Simulation summary

[HSE06 on r2SCAN+rVV10 geometries] monoclinic Hf0.5Zr0.5O2 (P21/c) alloyed with Ce at 6.25% of the metal sites, lattice-matched to the polar phase's (111) plane under +1% biaxial strain, own minimum-energy orientation, cation disorder from a single Hf15Zr15Ce2O64 SQS (remark: not checked against measurements): highest occupied state relative to that of the polar Pca2_1 film (anion alignment) = -0.17 eV, lowest unoccupied level relative to that of the polar Pca21 film, aligned at the anions = 0.16 eV
[HSE06 on r2SCAN+rVV10 geometries] Ba-doped antipolar orthorhombic Pbca ZrO2 with 3.12% Ba on the cation sites and 1.56% charge-compensating O vacancies on the O sites, lattice-matched to the polar phase's (111) plane under +1% biaxial strain, own minimum-energy orientation, cation disorder from a single Zr31BaO63 SQS (remark: not checked against measurements): highest occupied state relative to that of the polar Pca2_1 film (anion alignment) = -0.07 eV, lowest unoccupied level relative to that of the polar Pca21 film, aligned at the anions = -0.07 eV
[HSE06 on r2SCAN+rVV10 geometries] antipolar orthorhombic (Pbca) Hf0.5Zr0.5O2 with Ga on 6.25% of the cation sites and compensating vacancies on 1.56% of the O sites, clamped to the polar phase's (001) plane at +2% biaxial strain, in its own lowest orientation, one quasi-random Hf15Zr15Ga2O63 cell (remark: not checked against measurements): highest occupied state relative to that of the polar Pca2_1 film (anion alignment) = 0.01 eV, lowest unoccupied level relative to that of the polar Pca21 film, aligned at the anions = 0.23 eV
[HSE06 on r2SCAN+rVV10 geometries] antipolar orthorhombic (Pbca) HfO2 with Ba on 3.12% of the cation sites and compensating vacancies on 1.56% of the O sites, clamped to the polar phase's (001) plane at +2% biaxial strain, in its own lowest orientation, one quasi-random Hf31BaO63 cell (remark: not checked against measurements): highest occupied state relative to that of the polar Pca2_1 film (anion alignment) = -0.15 eV, lowest unoccupied level relative to that of the polar Pca21 film, aligned at the anions = 0.26 eV
[HSE06 on r2SCAN+rVV10 geometries] antipolar orthorhombic (Pbca) Hf0.5Zr0.5O2 with Ge on 6.25% of the cation sites, clamped to the polar phase's (001) plane at 0% biaxial strain, in its own lowest orientation, one quasi-random Hf15Zr15Ge2O64 cell (remark: not checked against measurements): highest occupied state relative to that of the polar Pca2_1 film (anion alignment) = 0.13 eV, lowest unoccupied level relative to that of the polar Pca21 film, aligned at the anions = -0.34 eV
[HSE06 on r2SCAN+rVV10 geometries] antipolar orthorhombic (Pbca) Hf0.5Zr0.5O2 with Y on 6.25% of the cation sites and compensating vacancies on 1.56% of the O sites, clamped to the polar phase's (111) plane at +3% biaxial strain, in its own lowest orientation, one quasi-random Hf15Zr15Y2O63 cell (remark: not checked against measurements): highest occupied state relative to that of the polar Pca2_1 film (anion alignment) = -0.04 eV, lowest unoccupied level relative to that of the polar Pca21 film, aligned at the anions = 0.37 eV
[HSE06 on r2SCAN+rVV10 geometries] tetragonal (P42/nmc) Hf0.5Zr0.5O2, clamped to the polar phase's (111) plane at -1% biaxial strain, in its own lowest orientation, one quasi-random Hf16Zr16O64 cell (remark: not checked against measurements): highest occupied state relative to that of the polar Pca2_1 film (anion alignment) = -0.14 eV, lowest unoccupied level relative to that of the polar Pca21 film, aligned at the anions = 0.05 eV
[HSE06 on r2SCAN+rVV10 geometries] antipolar orthorhombic (Pbca) ZrO2 with Ti on 6.25% of the cation sites, clamped to the polar phase's (111) plane at -3% biaxial strain, in its own lowest orientation, one quasi-random Zr30Ti2O64 cell (remark: not checked against measurements): highest occupied state relative to that of the polar Pca2_1 film (anion alignment) = -0.10 eV, lowest unoccupied level relative to that of the polar Pca21 film, aligned at the anions = -0.10 eV
[HSE06 on r2SCAN+rVV10 geometries] O-deficient, Ca-doped monoclinic ZrO2 (P21/c), 3.12% of cation sites holding Ca and 1.56% of O sites empty for charge neutrality, lattice-matched to the polar phase's (111) plane under +3% biaxial strain, own minimum-energy orientation, cation disorder from a single Zr31CaO63 SQS (remark: not checked against measurements): highest occupied state relative to that of the polar Pca2_1 film (anion alignment) = -0.15 eV, lowest unoccupied level relative to that of the polar Pca21 film, aligned at the anions = -0.13 eV
[HSE06 on r2SCAN+rVV10 geometries] tetragonal P42/nmc Hf0.5Zr0.5O2 with Ca substituting 3.12% of the cation sites and charge-compensating vacancies on 1.56% of the O sites, lattice-matched to the polar phase's (111) plane under -3% biaxial strain, own minimum-energy orientation, cation disorder from a single Zr16Hf15CaO63 SQS (remark: not checked against measurements; the tetragonal cell is distorted, and is tetragonal only on average): highest occupied state relative to that of the polar Pca2_1 film (anion alignment) = -0.06 eV, lowest unoccupied level relative to that of the polar Pca21 film, aligned at the anions = -0.15 eV
[HSE06 on r2SCAN+rVV10 geometries] Si-doped antipolar orthorhombic Pbca HfO2 with 6.25% of the cation sites occupied by Si, lattice-matched to the polar phase's (001) plane under -1% biaxial strain, own minimum-energy orientation, cation disorder from a single Hf30Si2O64 SQS (remark: not checked against measurements): highest occupied state relative to that of the polar Pca2_1 film (anion alignment) = 0.12 eV, lowest unoccupied level relative to that of the polar Pca21 film, aligned at the anions = -0.41 eV
[HSE06 on r2SCAN+rVV10 geometries] tetragonal P42/nmc Hf0.5Zr0.5O2 with Mg substituting 3.12% of the cation sites and charge-compensating vacancies on 1.56% of the O sites, lattice-matched to the polar phase's (001) plane under 0% biaxial strain, own minimum-energy orientation, cation disorder from a single Zr16Hf15MgO63 SQS (remark: not checked against measurements): highest occupied state relative to that of the polar Pca2_1 film (anion alignment) = -0.09 eV, lowest unoccupied level relative to that of the polar Pca21 film, aligned at the anions = 0.36 eV
[HSE06 on r2SCAN+rVV10 geometries] monoclinic (P21/c) ZrO2 with Y on 6.25% of the cation sites and Ta on 6.25% of the cation sites, clamped to the polar phase's (001) plane at 0% biaxial strain, in its own lowest orientation, one quasi-random Zr28Y2Ta2O64 cell (remark: not checked against measurements): highest occupied state relative to that of the polar Pca2_1 film (anion alignment) = -0.08 eV, lowest unoccupied level relative to that of the polar Pca21 film, aligned at the anions = -0.18 eV
[HSE06 on r2SCAN+rVV10 geometries] polar orthorhombic (Pca21) HfO2 with Sr on 3.12% of the cation sites and compensating vacancies on 1.56% of the O sites, clamped to the polar phase's (001) plane at -3% biaxial strain, in its own lowest orientation, one quasi-random Hf31SrO63 cell (remark: not checked against measurements): highest occupied state relative to that of the polar Pca2_1 film (anion alignment) = -0.08 eV, lowest unoccupied level relative to that of the polar Pca21 film, aligned at the anions = -0.12 eV
[HSE06 on r2SCAN+rVV10 geometries] polar orthorhombic (Pca21) HfO2, coherent with the (001) plane of the polar phase at +1% biaxial strain, in its own most stable orientation (remark: not checked against measurements): highest occupied state relative to that of the polar Pca2_1 film (anion alignment) = -0.01 eV, lowest unoccupied level relative to that of the polar Pca21 film, aligned at the anions = -0.02 eV
[HSE06 on r2SCAN+rVV10 geometries] Al-doped antipolar orthorhombic Pbca ZrO2 with 6.25% Al on the cation sites and 1.56% charge-compensating O vacancies on the O sites, lattice-matched to the polar phase's (001) plane under +2% biaxial strain, own minimum-energy orientation, cation disorder from a single Zr30Al2O63 SQS (remark: not checked against measurements; the polar phase is strongly distorted): highest occupied state relative to that of the polar Pca2_1 film (anion alignment) = 0.02 eV, lowest unoccupied level relative to that of the polar Pca21 film, aligned at the anions = 0.16 eV